DFT results

crystal	symmetry	system	functional	remark	result
hexagonal antiperovskite Ba₃SbN	-	S dopant on a N site (S_N)	r2SCAN+rVV10 with HSE06 band edges	further charges may be stable	transition level above valence band (+1/0) 1.43 eV
F3 S1 Sr3	#148	-	r2SCAN shifted to the HSE06 gap	-	direct absorption at 589 nm 24 per μm